## Ba₂Pd₄AgIn₃ intermetallic (P4̄m2, no. 115)
r2SCAN results
Pd–In nearest-neighbor distance: 2.69 Å
Pd–Ag nearest-neighbor distance: 2.77 Å
Ba–Pd nearest-neighbor distance: 3.56 Å

## Ba2Pt3SbO12 (R-3m)
r2SCAN results
Vzz(Ba): -0.58 ×10²¹ V/m²
asymmetry parameter η of the Ba EFG tensor: 0.00
size of the Ba NMR quadrupolar coupling CQ: 3.29 MHz
highest-frequency Ba NQR line: 1.65 MHz
Vzz(Sb): 2.12 ×10²¹ V/m²
asymmetry parameter η of the Sb EFG tensor: 0.00

## La₂Ni₃PdGa₂ intermetallic (P3m1, no. 156)
r2SCAN results
unscreened free-carrier plasma energy ħω_p: 4.47 eV
minimum unscreened ħω_p over polarizations: 3.28 eV
lowest plasmon energy ħω_pl: 12.54 eV
localized surface plasmon resonance quality factor −ε1/ε2 at 633 nm: 0.06
solar absorptivity of the opaque material: 41 %
daylight transmittance of a 10 nm film: 28 %

## SrIrIn₃Ga intermetallic (Pmma, no. 51)
r2SCAN results
unscreened free-carrier plasma energy ħω_p: 3.86 eV
minimum unscreened ħω_p over polarizations: 3.17 eV
lowest plasmon energy ħω_pl: 12.42 eV
solar absorptivity of the opaque material: 46 %
daylight transmittance of a 10 nm film: 15 %
width of the hyperbolic region: 0.00 eV